Calculated properties

r2SCAN+U predicts that CaWF5 [#15] has an effective hole mass parallel to b of 26 mₑ and an a-axis hole mass m_h,a of 46 mₑ.